CuAu₅In₂ (Pmm2), ε_biax = -2% in the (010) plane / MACE-MPA-0 (machine-learned potential) / energy relative to the unstrained cell: 2.520 meV/atom / mean in-plane stress, positive in tension: -0.988 GPa
PtZr₃S₆Se₂ (R-3m), uniaxially strained by -1.6% along [0001] / GGA-PBEsol / energy relative to the unstrained cell: 1.286 meV/atom / uniaxial stress, positive in tension: -1.116 GPa
TiMnV₄Mo₂ (Pmmn), ε_biax = -1.6% in the (001) plane / SevenNet-l3i5 (machine-learned potential) / energy relative to the unstrained cell: 4.952 meV/atom / mean in-plane stress, positive in tension: -3.401 GPa
Cd₂Ge₃O₈ (C2/m), uniaxially strained by -2.4% along [100] / r²SCAN / energy relative to the unstrained cell: 3.918 meV/atom / uniaxial stress, positive in tension: -4.396 GPa
Ba3SrNb2O9 (P-3m1), -1.2% uniaxial strain along [11-20] / MACE-MPA-0 (machine-learned potential) / energy relative to the unstrained cell: 1.010 meV/atom / uniaxial stress, positive in tension: -1.652 GPa
AuIn (Pnma), uniaxially strained by +2.4% along [100] / r²SCAN (remark: doubtful) / energy relative to the unstrained cell: 1.885 meV/atom
Ru₂Ir₃Co (Amm2), uniaxially strained by -2% along [100] / SevenNet-0 (machine-learned potential) / energy relative to the unstrained cell: 4.474 meV/atom / uniaxial stress, positive in tension: -5.265 GPa
87R-carborundum, uniaxially strained by -1.5% along [1-100] / MACE-MPA-0 (machine-learned potential) / energy relative to the unstrained cell: 3.012 meV/atom / uniaxial stress, positive in tension: -6.073 GPa
MgZnO₂ (C2/m), ε_biax = -3% in the (001) plane / GGA-PBEsol / energy relative to the unstrained cell: 20.43 meV/atom / mean in-plane stress, positive in tension: -11.66 GPa
Ti7Ni6 (R-3m), -0.75% biaxial strain in the (0001) plane / MEAM (force field) / energy relative to the unstrained cell: 1.499 meV/atom / mean in-plane stress, positive in tension: -2.372 GPa
Mg₇Sn (Fm-3m), ε_biax = +3% in the (001) plane / PET-MAD-S 1.6 (machine-learned potential) / energy relative to the unstrained cell: 5.842 meV/atom / mean in-plane stress, positive in tension: 1.200 GPa
SrCu₆F₈ (R-3), ε_biax = +2.25% in the (0001) plane / MACE-MPA-0 (machine-learned potential) / energy relative to the unstrained cell: 2.903 meV/atom / mean in-plane stress, positive in tension: 1.550 GPa